Relaxed structures from a DFT study of an N dangling bond (backed by two Si) near the interface of SiO2 on Si3N4

They can include metastable forms and reference structures, such as a clean host or a free molecule. Learned potentials proposed many of the starting structures, and made any amorphous part.

A reaction's end (H11N81O75Si97), relaxed in r2SCAN:
264
Lattice="11.3 0 0 0 11.3 0 0.0291 0.0511 25.4063" pbc="T T T"
O 6.304 10.149 0.132
Si 6.873 8.628 0.236
N 1.797 6.473 0.329
Si 3.217 9.737 0.298
O 10.505 10.592 0.312
O 8.996 5.91 0.361
N 10.721 7.867 0.419
Si 9.628 2.265 0.688
O 4.997 5.927 0.785
N 4.188 8.37 0.805
O 11.09 2.945 0.921
N 1.676 9.275 0.861
Si 1.158 2.015 1.046
Si 6.131 4.804 1.084
N 3.78 11.154 1.079
N 8.31 3.115 1.307
Si 3.481 3.832 1.317
Si 5.516 10.923 1.276
Si 10.011 6.617 1.408
N 6.273 1.05 1.615
O 2.561 2.538 1.662
N 5.089 3.518 1.721
N 9.262 0.872 1.819
N 6.631 7.97 1.822
Si 1.523 6.13 1.95
Si 10.619 11.13 1.875
N 11.205 5.499 1.984
Si 7.781 1.61 2.082
N 0.68 0.883 2.209
N 2.717 4.964 2.328
N 7.108 5.29 2.434
Si 5.034 8.423 2.365
Si 1.307 9.191 2.56
Si 5.522 2.166 2.723
Si 8.044 3.908 2.831
N 10.984 9.772 2.845
N 5.209 10.063 2.793
N 9.152 7.115 2.895
H 10.273 9.052 2.941
Si 3.759 11.023 2.875
Si 7.4 6.932 2.951
N 1.494 7.545 3.058
N 7.073 2.555 3.418
Si 10.98 4.625 3.46
H 3.603 6.924 3.469
N 2.384 10.187 3.503
N 4.305 1.269 3.629
N 0.884 3.426 3.74
N 4.403 7.499 3.683
Si 0.708 1.698 3.817
N 9.503 3.846 3.753
Si 2.385 4.246 3.842
H 9.745 1.925 4.126
N 10.463 1.284 4.438
Si 9.658 6.705 4.54
N 11.166 6.015 4.597
N 6.826 7.402 4.579
N 2.421 5.672 4.729
Si 1.331 6.913 4.708
N 1.954 1.144 4.908
N 3.438 3.523 4.99
Si 3.526 1.86 5.099
N 8.414 5.546 5.091
Si 5.246 7.222 5.149
Si 1.889 10.714 5.085
H 7.436 2.464 5.186
Si 9.087 4.045 5.513
N 0.32 10.406 5.659
Si 10.271 0.305 5.761
N 9.261 7.773 5.849
Si 3.328 4.992 5.943
Si 7.784 6.835 5.915
N 8.079 2.704 5.952
N 4.879 5.672 6.012
N 1.839 7.698 6.202
N 3.057 10.14 6.241
N 8.92 10.675 6.282
H 5.546 10.675 6.399
N 5.058 8.278 6.56
N 4.161 1.528 6.69
N 10.208 4.368 6.656
Si 3.343 8.516 6.791
Si 9.284 9.07 6.894
Si 4.278 11.122 6.962
H 0.6 3.291 7.078
N 10.736 0.856 7.296
N 2.306 5.165 7.37
Si 5.796 5.272 7.426
N 7.004 6.555 7.4
Si 0.353 10.622 7.362
Si 7.458 2.484 7.522
N 6.049 3.538 7.637
Si 1.804 6.786 7.718
N 7.7 9.165 7.772
Si 7.995 10.9 7.761
N 6.795 0.858 7.915
Si 6.329 8.135 7.855
N 10.758 9.279 7.954
Si 4.679 2.54 8.085
N 0.618 3.162 8.102
N 1.611 0.187 8.169
Si 10.097 3.909 8.189
N 3.145 7.68 8.318
Si 0.508 1.46 8.413
N 8.867 2.742 8.543
Si 2.014 4.099 8.644
N 4.215 10.835 8.696
N 4.898 5.539 8.846
N 3.272 3.077 8.897
N 0.574 6.928 8.947
Si 5.669 0.36 9.232
N 8.9 11.206 9.204
Si 0.234 8.59 9.302
Si 4.283 7.013 9.433
Si 2.599 10.947 9.442
N 5.605 8.144 9.466
Si 9.384 1.52 9.616
N 10.201 4.832 9.63
H 5.288 4.995 9.608
N 5.103 1.848 9.713
N 1.692 9.53 9.876
N 11.1 1.403 9.98
N 1.681 4.78 10.178
Si 0.23 5.729 10.205
H 9.511 4.564 10.319
N 6.48 10.643 10.297
Si 3.58 2.283 10.43
N 2.415 0.985 10.676
Si 8.061 11.188 10.688
Si 5.865 9.136 10.843
N 10.892 8.677 10.892
N 8.436 1.593 11.022
N 3.833 6.489 11.026
H 8.78 7.037 11.052
Si 0.656 0.887 11.381
Si 2.919 5.008 11.362
Si 1.159 9.21 11.471
N 3.671 3.467 11.723
N 11.158 6.241 11.842
Si 9.959 7.533 11.771
O 7.035 8.739 11.936
N 4.458 9.179 11.907
N 8.706 10.752 12.244
Si 3.752 7.64 12.311
N 0.93 10.684 12.272
N 2.023 8.011 12.408
Si 9.083 1.163 12.524
N 10.784 1.605 12.609
O 2.218 5.405 12.784
O 5.614 4.744 12.922
Si 1.139 6.608 12.941
Si 7.43 9.937 13.008
N 6.082 11.068 13.038
Si 4.54 3.542 13.263
N 9.617 8.161 13.327
Si 4.602 10.248 13.315
H 10.189 8.977 13.523
O 3.248 11.127 13.522
O 5.423 2.25 13.606
O 8.051 1.617 13.718
N 4.652 7.053 13.744
Si 1.685 10.747 13.802
Si 6.013 5.968 13.908
O 7.462 6.756 13.894
Si 6.508 1.14 13.979
Si 0.126 1.901 14.144
O 1.228 3.073 14.172
O 0.822 6.87 14.521
Si 8.417 7.946 14.528
O 0.904 0.563 14.635
O 3.618 3.756 14.626
O 1.496 9.421 14.676
N 7.565 9.443 14.657
N 4.839 9.547 14.897
O 10.283 2.232 15.215
Si 4.51 7.917 15.238
O 6.197 5.161 15.315
Si 2.261 3.291 15.419
O 6.376 0.523 15.489
Si 1.518 8.014 15.459
Si 6.276 10.181 15.643
O 3.04 7.622 15.823
O 9.124 7.77 15.968
O 2.436 1.869 16.237
O 5.63 7.401 16.321
O 1.525 4.357 16.451
Si 6.33 5.971 16.708
Si 10.253 2.005 16.812
O 10.496 5.777 16.821
O 0.81 8.23 16.885
O 8.755 1.558 17.145
Si 9.306 6.786 17.237
O 0.09 0.959 17.258
O 7.824 6.103 17.33
O 6.15 9.942 17.251
Si 1.697 0.891 17.364
Si 0.217 4.668 17.41
O 1.973 10.567 17.469
O 10.598 3.36 17.588
O 5.466 5.133 17.743
Si 1.216 9.251 18.096
O 4.685 2.79 18.356
Si 7.976 1.787 18.534
O 7.278 3.251 18.578
Si 5.835 10.765 18.622
O 6.84 0.696 18.69
O 2.264 1.57 18.727
Si 5.801 3.908 18.729
O 9.678 7.503 18.657
O 11.092 9.709 18.725
O 4.38 0.159 18.756
O 0.61 5.134 18.893
Si 3.831 1.643 19.123
O 2.093 8.4 19.19
Si 9.984 8.845 19.54
O 9.058 1.492 19.69
O 8.563 9.573 19.764
O 6.036 9.839 19.942
O 5.736 4.613 20.175
O 3.838 6.56 20.198
Si 0.747 4.981 20.498
Si 2.512 7.473 20.477
O 3.936 2.117 20.663
O 1.849 3.813 20.705
O 1.322 6.446 20.942
Si 7.379 9.841 20.857
O 10.616 8.743 21.043
Si 4.839 5.612 21.079
Si 8.977 0.993 21.229
O 10.66 4.548 21.279
Si 3.137 3.244 21.502
O 7.674 11.328 21.486
O 10.25 0.064 21.589
O 2.897 8.462 21.712
O 8.962 2.413 22.013
O 3.991 4.546 21.966
O 5.796 6.539 21.967
O 7.284 8.71 22.011
Si 10.848 9.961 22.126
Si 10.045 3.552 22.45
O 1.127 10.267 22.352
O 2.659 2.451 22.799
Si 6.815 7.401 22.873
O 11.284 2.671 22.98
Si 2.196 9.21 22.953
O 8.093 6.479 23.27
O 10.134 9.466 23.484
Si 1.404 2.927 23.669
O 9.336 4.326 23.689
O 1.449 4.611 23.731
O 1.278 8.149 23.776
O 3.677 6.545 23.991
O 3.227 9.834 24.051
Si 8.332 5.36 24.434
N 6.111 7.787 24.386
Si 2.538 5.502 24.564
H 9.517 1.836 24.722
O 1.504 1.865 24.892
O 6.919 4.762 25.014
Si 4.702 7.167 25.126
Si 9.963 9.27 25.077
O 3.354 4.236 25.173
O 8.443 8.888 25.335
Si 1.075 7.992 25.369

A reaction's end (H11N81O75Si97), relaxed in r2SCAN:
264
Lattice="11.3 0 0 0 11.3 0 0.0291 0.0511 25.4063" pbc="T T T"
O 6.3 10.148 0.133
Si 6.869 8.628 0.236
N 1.793 6.472 0.334
Si 3.211 9.735 0.302
O 10.504 10.59 0.312
O 8.998 5.9 0.363
N 10.716 7.866 0.418
Si 9.628 2.256 0.678
O 4.991 5.93 0.786
N 4.184 8.369 0.807
O 11.082 2.948 0.927
N 1.671 9.27 0.868
Si 1.152 2.017 1.048
Si 6.122 4.806 1.077
N 3.773 11.152 1.082
N 8.301 3.103 1.283
Si 3.477 3.832 1.317
Si 5.507 10.918 1.277
Si 10.009 6.618 1.403
N 6.264 1.046 1.611
O 2.556 2.539 1.663
N 5.086 3.519 1.719
N 9.259 0.87 1.817
N 6.628 7.97 1.823
Si 10.618 11.127 1.875
N 11.204 5.508 1.994
Si 1.526 6.133 1.956
Si 7.774 1.601 2.069
N 0.675 0.883 2.21
N 2.716 4.965 2.331
N 7.108 5.288 2.425
Si 5.029 8.419 2.368
Si 1.302 9.192 2.567
Si 5.517 2.163 2.721
Si 8.036 3.899 2.796
N 10.979 9.771 2.847
N 5.204 10.059 2.795
Si 7.395 6.931 2.948
N 9.151 7.111 2.895
H 10.266 9.054 2.941
Si 3.754 11.023 2.88
N 1.476 7.543 3.069
N 7.075 2.553 3.408
Si 10.98 4.615 3.447
H 3.623 6.888 3.465
N 2.382 10.182 3.504
N 4.304 1.269 3.629
N 0.879 3.425 3.736
N 9.492 3.846 3.73
N 4.404 7.487 3.684
Si 0.707 1.694 3.825
Si 2.385 4.243 3.846
H 9.721 1.858 4.085
N 10.463 1.277 4.443
Si 9.659 6.718 4.533
N 11.162 5.994 4.637
N 6.827 7.38 4.58
N 2.418 5.668 4.731
Si 1.343 6.919 4.72
N 1.956 1.138 4.901
N 3.435 3.522 4.99
Si 3.523 1.859 5.104
N 8.44 5.55 5.114
Si 1.892 10.71 5.092
H 7.413 2.455 5.204
Si 5.243 7.207 5.156
Si 9.031 4.013 5.452
N 0.326 10.4 5.666
Si 10.281 0.303 5.775
N 9.269 7.774 5.849
Si 7.787 6.84 5.923
N 8.066 2.701 5.958
Si 3.309 4.985 5.96
N 4.87 5.662 6.02
N 1.849 7.697 6.211
N 3.074 10.138 6.232
N 8.918 10.676 6.273
H 10.861 4.983 6.364
H 5.555 10.673 6.406
N 10.18 4.287 6.647
N 5.064 8.271 6.555
N 4.175 1.529 6.683
Si 3.353 8.518 6.795
Si 9.295 9.078 6.896
Si 4.285 11.125 6.963
N 10.74 0.848 7.307
N 2.279 5.164 7.373
Si 5.795 5.266 7.434
N 7.007 6.548 7.401
Si 0.361 10.634 7.373
Si 7.471 2.481 7.549
N 6.065 3.537 7.649
Si 1.824 6.789 7.741
N 7.698 9.156 7.751
Si 7.984 10.892 7.752
N 6.799 0.863 7.917
Si 6.33 8.131 7.857
N 10.762 9.284 7.952
N 1.634 0.201 8.148
Si 4.675 2.544 8.088
Si 10.255 3.788 8.242
N 0.589 3.151 8.273
N 3.164 7.684 8.325
Si 0.533 1.487 8.409
N 8.928 2.708 8.507
Si 1.958 4.058 8.633
N 4.221 10.836 8.693
N 3.268 3.083 8.885
N 4.903 5.538 8.851
N 0.581 6.947 8.945
Si 5.666 0.365 9.237
N 8.881 11.166 9.193
Si 0.239 8.602 9.304
Si 4.295 7.011 9.444
Si 2.6 10.959 9.436
N 5.616 8.142 9.468
Si 9.405 1.465 9.598
N 10.22 4.849 9.59
H 5.273 4.977 9.612
N 5.101 1.854 9.711
N 1.697 9.541 9.873
N 11.09 1.266 9.975
H 9.36 4.845 10.117
N 1.705 4.823 10.169
Si 0.243 5.733 10.207
N 6.47 10.644 10.301
Si 3.572 2.291 10.422
N 2.419 0.986 10.673
Si 8.055 11.176 10.682
Si 5.863 9.137 10.847
N 10.899 8.685 10.894
N 8.436 1.578 10.993
N 3.858 6.493 11.037
H 8.791 7.048 11.047
Si 0.652 0.86 11.378
Si 2.924 5.018 11.356
Si 1.171 9.211 11.471
N 3.674 3.475 11.715
N 11.161 6.249 11.843
Si 9.97 7.541 11.772
O 7.037 8.74 11.936
N 4.46 9.182 11.913
N 8.706 10.751 12.239
Si 3.76 7.642 12.319
N 0.946 10.675 12.284
N 2.03 8.01 12.407
Si 9.083 1.166 12.502
N 10.784 1.597 12.603
O 2.227 5.409 12.786
O 5.617 4.746 12.927
Si 1.146 6.609 12.94
Si 7.433 9.939 13.008
N 6.086 11.069 13.039
Si 4.538 3.543 13.255
N 9.62 8.166 13.328
Si 4.605 10.254 13.319
H 10.187 8.987 13.521
O 3.258 11.139 13.533
O 5.42 2.25 13.601
O 8.05 1.629 13.695
N 4.658 7.057 13.753
Si 1.697 10.749 13.81
Si 6.015 5.968 13.913
O 7.465 6.757 13.899
Si 6.511 1.146 13.97
Si 0.122 1.894 14.137
O 1.221 3.07 14.171
O 0.831 6.874 14.522
Si 8.419 7.949 14.529
O 0.903 0.561 14.638
O 3.616 3.754 14.621
O 1.521 9.423 14.686
N 7.569 9.446 14.657
N 4.843 9.552 14.902
O 10.278 2.223 15.21
Si 4.517 7.921 15.246
O 6.198 5.164 15.322
Si 2.259 3.289 15.412
O 6.387 0.532 15.484
Si 1.529 8.014 15.463
Si 6.283 10.19 15.64
O 3.05 7.62 15.836
O 9.125 7.774 15.97
O 2.438 1.869 16.236
O 5.639 7.407 16.329
O 1.526 4.354 16.448
Si 6.335 5.975 16.712
Si 10.251 2.004 16.806
O 10.503 5.783 16.819
O 0.814 8.231 16.887
O 8.755 1.556 17.147
Si 9.31 6.788 17.236
O 0.09 0.964 17.261
O 7.83 6.102 17.333
O 6.159 9.953 17.25
Si 1.697 0.895 17.362
Si 0.217 4.666 17.404
O 1.974 10.571 17.473
O 10.591 3.364 17.578
O 5.472 5.14 17.752
Si 1.218 9.254 18.095
O 4.688 2.793 18.36
Si 7.978 1.79 18.535
O 7.282 3.255 18.582
Si 5.837 10.77 18.62
O 6.84 0.703 18.702
O 2.264 1.575 18.725
Si 5.805 3.911 18.732
O 9.68 7.503 18.659
O 11.093 9.711 18.727
O 4.38 0.162 18.755
O 0.61 5.126 18.89
Si 3.831 1.646 19.122
O 2.094 8.403 19.193
Si 9.985 8.845 19.539
O 9.061 1.494 19.691
O 8.564 9.574 19.766
O 6.035 9.841 19.939
O 5.737 4.611 20.181
O 3.837 6.56 20.201
Si 0.743 4.979 20.494
Si 2.509 7.472 20.476
O 3.933 2.117 20.664
O 1.842 3.811 20.711
O 1.32 6.444 20.938
Si 7.377 9.842 20.854
O 10.616 8.744 21.044
Si 4.837 5.611 21.08
Si 8.976 0.992 21.228
O 10.655 4.55 21.277
Si 3.134 3.244 21.502
O 7.673 11.327 21.487
O 10.248 0.066 21.594
O 2.893 8.459 21.715
O 8.958 2.412 22.015
O 3.986 4.546 21.969
O 5.794 6.535 21.973
O 7.28 8.711 22.011
Si 10.845 9.961 22.125
Si 10.041 3.552 22.445
O 1.123 10.267 22.358
O 2.658 2.453 22.804
Si 6.812 7.403 22.872
O 11.28 2.673 22.978
Si 2.192 9.208 22.955
O 8.093 6.486 23.274
O 10.129 9.465 23.484
Si 1.4 2.928 23.668
O 9.331 4.325 23.687
O 1.443 4.612 23.736
O 1.274 8.146 23.779
O 3.671 6.547 23.993
O 3.221 9.83 24.055
Si 8.329 5.36 24.431
N 6.107 7.788 24.387
Si 2.533 5.502 24.566
H 9.532 1.82 24.714
O 1.495 1.869 24.894
O 6.914 4.768 25.011
Si 4.697 7.17 25.125
Si 9.959 9.27 25.075
O 3.352 4.238 25.174
O 8.44 8.887 25.341
Si 1.072 7.991 25.372

A reaction's end (H11N81O75Si97), relaxed in r2SCAN:
264
Lattice="11.3 0 0 0 11.3 0 0.0291 0.0511 25.4063" pbc="T T T"
O 6.306 10.144 0.133
Si 6.88 8.624 0.238
N 1.799 6.471 0.312
Si 3.225 9.733 0.291
O 10.51 10.597 0.308
O 8.992 5.918 0.362
N 10.725 7.869 0.415
Si 9.625 2.267 0.689
O 5.006 5.92 0.784
N 4.191 8.363 0.803
N 1.68 9.275 0.848
O 11.09 2.944 0.915
Si 1.158 2.015 1.043
Si 6.142 4.798 1.086
N 3.786 11.148 1.076
N 8.311 3.116 1.32
Si 3.491 3.829 1.302
Si 5.522 10.92 1.278
Si 10.011 6.622 1.405
N 6.28 1.044 1.621
O 2.564 2.542 1.658
N 5.095 3.513 1.72
N 9.263 0.87 1.816
N 6.635 7.965 1.825
Si 1.525 6.13 1.93
Si 10.621 11.131 1.873
N 11.208 5.502 1.974
Si 7.785 1.609 2.092
N 0.682 0.882 2.205
N 2.724 4.968 2.309
N 7.109 5.285 2.444
Si 5.037 8.418 2.36
Si 1.31 9.194 2.546
Si 5.527 2.16 2.726
Si 8.047 3.905 2.848
N 10.988 9.768 2.836
N 5.21 10.056 2.793
N 9.154 7.112 2.899
H 10.276 9.051 2.937
Si 3.759 11.017 2.871
Si 7.404 6.927 2.953
N 1.506 7.546 3.038
N 7.074 2.551 3.429
Si 10.979 4.626 3.447
H 3.62 6.905 3.457
N 2.384 10.182 3.497
N 4.308 1.26 3.624
N 0.881 3.423 3.72
N 4.407 7.492 3.682
Si 0.701 1.695 3.817
N 9.509 3.852 3.759
Si 2.377 4.234 3.806
H 9.743 1.932 4.13
N 10.456 1.28 4.43
Si 9.662 6.708 4.547
N 11.175 6.023 4.584
N 6.833 7.381 4.589
N 2.408 5.659 4.714
Si 1.332 6.923 4.678
N 1.954 1.139 4.894
N 3.447 3.514 4.948
Si 3.523 1.847 5.088
N 8.44 5.54 5.119
Si 5.251 7.231 5.149
Si 1.879 10.711 5.08
H 7.46 2.509 5.207
Si 9.149 4.051 5.544
N 0.312 10.407 5.654
Si 10.262 0.317 5.769
Si 3.359 4.971 5.874
Si 7.796 6.827 5.932
N 9.265 7.777 5.854
N 8.112 2.725 5.971
N 4.867 5.674 6.029
N 1.826 7.696 6.185
N 3.054 10.131 6.231
N 8.904 10.68 6.269
H 5.536 10.68 6.392
N 10.311 4.364 6.649
N 5.051 8.275 6.554
N 4.156 1.534 6.68
H 1.211 4.831 6.755
Si 3.34 8.51 6.775
Si 9.28 9.083 6.891
Si 4.268 11.125 6.958
N 10.725 0.847 7.303
N 2.082 5.103 7.277
Si 5.8 5.263 7.44
N 6.992 6.553 7.407
Si 0.348 10.638 7.359
Si 7.495 2.496 7.543
N 6.064 3.541 7.641
Si 1.74 6.844 7.725
Si 7.973 10.902 7.746
N 7.682 9.164 7.752
N 6.787 0.872 7.909
Si 6.32 8.136 7.856
N 10.75 9.294 7.95
N 1.618 0.195 8.148
Si 4.684 2.544 8.077
Si 10.237 3.84 8.18
N 0.579 3.124 8.326
N 3.138 7.625 8.291
Si 0.503 1.47 8.424
N 8.92 2.726 8.536
Si 1.922 4.01 8.706
N 4.21 10.833 8.686
N 4.851 5.528 8.827
N 3.292 3.127 8.884
N 0.537 6.961 8.943
Si 5.662 0.363 9.225
N 8.862 11.176 9.193
Si 0.21 8.625 9.312
Si 4.276 7.004 9.442
Si 2.589 10.961 9.431
N 5.585 8.143 9.462
Si 9.385 1.478 9.606
H 5.192 4.944 9.583
N 10.196 4.866 9.593
N 5.091 1.85 9.7
N 1.694 9.534 9.873
N 11.066 1.238 9.987
H 9.47 4.608 10.247
N 1.708 4.867 10.17
Si 0.208 5.743 10.208
N 6.455 10.642 10.299
Si 3.574 2.295 10.42
N 2.411 0.997 10.661
Si 8.042 11.176 10.682
Si 5.847 9.138 10.846
N 10.891 8.694 10.906
N 8.419 1.577 11.007
N 3.858 6.496 11.041
H 8.777 7.063 11.055
Si 0.638 0.856 11.383
Si 2.924 5.027 11.368
Si 1.171 9.21 11.474
N 3.67 3.48 11.714
N 11.15 6.254 11.848
Si 9.956 7.548 11.78
O 7.018 8.736 11.935
N 4.447 9.187 11.916
N 8.695 10.742 12.237
Si 3.756 7.645 12.325
N 0.954 10.676 12.286
N 2.026 8.006 12.407
Si 9.073 1.155 12.509
N 10.774 1.59 12.611
O 2.219 5.41 12.792
O 5.61 4.749 12.928
Si 1.136 6.61 12.944
Si 7.422 9.934 13.007
N 6.079 11.068 13.041
Si 4.536 3.543 13.259
N 9.615 8.169 13.339
Si 4.598 10.257 13.324
H 10.184 8.988 13.535
O 3.257 11.151 13.541
O 5.421 2.252 13.599
O 8.049 1.615 13.71
N 4.654 7.058 13.755
Si 1.697 10.751 13.816
Si 6.012 5.97 13.915
O 7.461 6.758 13.902
Si 6.506 1.143 13.975
Si 0.115 1.89 14.143
O 1.223 3.059 14.166
O 0.824 6.876 14.525
Si 8.413 7.951 14.536
O 0.891 0.554 14.645
O 3.612 3.753 14.621
O 1.531 9.419 14.684
N 7.558 9.445 14.658
N 4.833 9.551 14.906
O 10.278 2.231 15.217
Si 4.512 7.92 15.25
O 6.195 5.164 15.323
Si 2.255 3.285 15.412
O 6.373 0.53 15.488
Si 1.527 8.013 15.465
Si 6.274 10.188 15.645
O 3.046 7.612 15.84
O 9.118 7.778 15.978
O 2.436 1.866 16.235
O 5.636 7.406 16.33
O 1.516 4.35 16.444
Si 6.333 5.974 16.714
Si 10.248 2.006 16.813
O 10.499 5.785 16.821
O 0.809 8.235 16.885
O 8.753 1.552 17.149
Si 9.306 6.789 17.241
O 0.089 0.968 17.267
O 7.826 6.101 17.336
O 6.156 9.95 17.254
Si 1.696 0.895 17.365
Si 0.212 4.667 17.406
O 1.972 10.572 17.472
O 10.583 3.367 17.586
O 5.468 5.139 17.751
Si 1.216 9.255 18.096
O 4.689 2.791 18.353
Si 7.977 1.789 18.538
O 7.281 3.254 18.578
Si 5.837 10.768 18.625
O 6.838 0.702 18.703
O 2.267 1.575 18.726
Si 5.803 3.91 18.73
O 9.679 7.503 18.663
O 11.092 9.712 18.727
O 4.38 0.159 18.756
O 0.611 5.128 18.889
Si 3.834 1.645 19.12
O 2.095 8.4 19.186
Si 9.986 8.847 19.542
O 9.059 1.497 19.694
O 8.565 9.576 19.767
O 6.037 9.841 19.944
O 5.738 4.609 20.179
O 3.841 6.558 20.196
Si 0.749 4.979 20.494
Si 2.514 7.472 20.471
O 3.942 2.119 20.66
O 1.851 3.812 20.704
O 1.325 6.445 20.936
Si 7.381 9.844 20.858
O 10.62 8.746 21.045
Si 4.84 5.611 21.078
Si 8.978 0.995 21.232
O 10.664 4.547 21.279
Si 3.14 3.244 21.499
O 7.677 11.329 21.49
O 10.252 0.069 21.592
O 2.9 8.463 21.705
O 8.962 2.415 22.018
O 3.99 4.547 21.968
O 5.798 6.539 21.967
O 7.287 8.71 22.012
Si 10.851 9.965 22.125
O 1.131 10.272 22.351
Si 10.049 3.552 22.451
O 2.662 2.446 22.794
Si 6.819 7.4 22.871
Si 2.2 9.212 22.946
O 11.285 2.667 22.98
O 8.096 6.476 23.265
O 10.137 9.468 23.483
Si 1.408 2.923 23.664
O 9.347 4.33 23.693
O 1.455 4.607 23.723
O 1.28 8.149 23.764
O 3.688 6.543 23.986
O 3.236 9.829 24.044
Si 8.337 5.361 24.433
N 6.12 7.783 24.388
Si 2.546 5.498 24.551
H 9.505 1.843 24.722
O 1.51 1.866 24.891
O 6.928 4.756 25.015
Si 4.71 7.161 25.124
Si 9.968 9.274 25.075
O 3.364 4.233 25.16
O 8.449 8.891 25.341
Si 1.078 7.992 25.357
